Calculations on the initial uptake of MoOCl4 after the inhibitor butanal (100 Pa; a layer with a one-molecule gap in each cell wherever it stays) on bare TiN(100) surface versus an amorphous Al₂O₃ surface with 7.2 OH per nm² (precursor at 10 Pa) with transition-state theory on optB88-vdW//r2SCAN+rVV10 (no better than guessing on published processes) (remark: r2SCAN+rVV10 missed its lab check on sticking probabilities; first steps on ideal surfaces, not a film's selectivity; one patch of a glass that a learned potential made; the limits are for a further step that takes 1 s or no time; the slab has a lower form; this approach missed its lab check on selectivity; uptake on Al2O3 is rough; uptake on TiN(100) is rough) yield a lower-bound estimate of the decadic logarithm of the uptake-rate ratio of TiN(100) to Al₂O₃ at 550 °C of -2.0 and an upper limit of the common logarithm of the ratio of the uptake rate on the (100) surface of TiN to that on Al₂O₃ at 550 °C of 0.0.